Si at the Σ19 (116)[1-10] STGB in bcc W, most stable site, one solute atom per 0.62 nm²
functional: r2SCAN
d_min(Si-W) at the Si solute: 2.54 Å
Bader charge of the silicon solute: -0.61 e
site volume of the Si solute from Voronoi tessellation: 14.2 Å^3